Calculated properties

Si atom adsorbed on the Al/Sc-terminated (111) surface of Al$_{3}$Sc by rev-vdW-DF2 -> shortest adsorbate-to-substrate Si–Al bond distance 2.45 Å
Si(ads) as an atomic adsorbate on Al-terminated Al$_{3}$Ta(110) by rev-vdW-DF2 -> shortest adsorbate-to-substrate Si–Al bond distance 2.46 Å